First-principles data

r²SCAN predicts that hexagonal ordered Si₀.₅Ge₀.₅ (P6̄m2) has a V/N of 21.3 A^3/atom.
GGA-PBE predicts that In2Al2SiO8 (C2/m) has a V/N of 11.3 A^3/atom.